HSE06 hybrid DFT run on Y3Sc3AsS5 (space group Cm) finished: calculated electronic band gap = 0.00 eV
HSE06 hybrid DFT run on FeSn2TaO8 (space group Immm) (remark: not the ground state) finished: calculated electronic band gap = 3.40 eV
r2SCAN meta-GGA run on Mn3B4 (space group No. 71), biaxially strained by +1% in the (010) plane finished: calculated electronic band gap = 0.00 eV [observed: unstrained Mn3B4 (Immm): band gap 0 eV (metallic, no gap)]
HSE06 hybrid DFT run on Mo3Rh4Co (space group No. 35) finished: calculated electronic band gap = 0.00 eV
HSE06 hybrid DFT run on 2H-barium nickelate (space group No. 194) finished: calculated electronic band gap = 3.23 eV
r2SCAN+D3(BJ) run on CH7N7O4 (space group Pc), +0.75% biaxial strain in the (001) plane finished: calculated electronic band gap = 2.67 eV
DFT (PBEsol) run on Pb2Sn2HgS5 (space group No. 8) finished: calculated electronic band gap = 0.37 eV
r2SCAN meta-GGA run on Bi3As5Te6 (space group Pm), +2% biaxial strain in the (001) plane, other dimensions held finished: calculated electronic band gap = 0.00 eV
r2SCAN+D3(BJ) run on Ta2WSnS8 (space group No. 8) finished: calculated electronic band gap = 0.00 eV
r2SCAN meta-GGA run on Cr3CP (space group No. 63) finished: calculated electronic band gap = 0.00 eV
DFT (PBEsol) run on AuZn2Ge (space group No. 123) finished: calculated electronic band gap = 0.00 eV
HSE06 hybrid DFT run on Co2ZrSi2 (space group No. 139), uniaxial strain ∥ [100]: -3% finished: calculated electronic band gap = 0.00 eV